Calculated properties

DFT-r2SCAN gives monoclinic CoMn2Ti2S8 in C2/m a mean Bader basin volume (Co) of 10.6 Å³, a mean Bader basin volume (Mn) of 9.6 Å³, a mean Bader basin volume (Ti) of 8.7 Å³ and a mean Bader basin volume (S) of 22.7 Å³. DFT-r2SCAN predicts that SrIrGe in P213 has a reflectance (450 nm) of 48 %, a reflectance (550 nm) of 50 %, a reflectance (633 nm) of 49 % and a reflectance (650 nm) of 48 %. DFT-r2SCAN gives trigonal BaSrZn2Ge2 in P-3m1 an interband ε2 (3 eV) of 11 and an interband ε2 (5 eV) of 7.2. r2SCAN+rVV10 shifted to the HSE06 gap predicts that triclinic C6H6CdN10O2S in P-1 has a refractive index at long wavelengths of 1.76, an electronic permittivity of 3.10, a refractive index at 589 nm of 1.80, a birefringence at long wavelengths of 0.298, a birefringence at 589 nm of 0.328 and a Abbe number of 28. r2SCAN+rVV10 predicts that monoclinic BiGaSe3 in P21/m has an electrons per atom (filled shells, Se 4p) of 4.5 and a band centre from the valence band top (filled shells, Se 4p) of -2.40 eV. DFT-r2SCAN predicts that trigonal Sc3Mg2Pd4 in P-3m1 has a states at the Fermi level per eV per atom of its element (Sc 3d) of 1.29 and a states at the Fermi level per eV per atom of its element (Pd 4d) of 0.20. r2SCAN+rVV10 shifted to the HSE06 gap predicts that C6H7BrN2O3Pb in P21/c has a refractive index at 589 nm (at 3° from a) of 1.80, a refractive index at 589 nm (nearly perpendicular to the ab plane) of 1.92 and a refractive index at 589 nm (along b) of 1.96. r2SCAN+rVV10 shifted to the HSE06 gap gives trigonal Rb3Bi2Br3Cl6 in P321 an onset of direct absorption at 1 per μm of 3.73 eV, a calculated onset above band gap of 0.04 eV, an onset of direct absorption at 10 per μm of 3.97 eV, a direct absorption at 589 nm of 0.00 per μm and an efficiency of an ideal solar cell 0.5 μm thick by direct absorption of 0.4 %. r2SCAN+rVV10 gives rhombohedral Cs2KCu3P2 in R-3m an electron mass (in the ab plane) of 0.74 m_e and an electron mass (along c) of 0.67 m_e. r2SCAN with spin–orbit coupling predicts that BaSi6N8 in Imm2 has a valence spin splitting of 0.00 meV and a conduction spin splitting of 0.00 meV. DFT-r2SCAN gives orthorhombic Sc3Au2Ga3 in Cmcm a calculated band gap of 0.00 eV. r2SCAN+rVV10 predicts that triclinic SeS2 in P1 has a distance to the next valence band of 0.09 eV.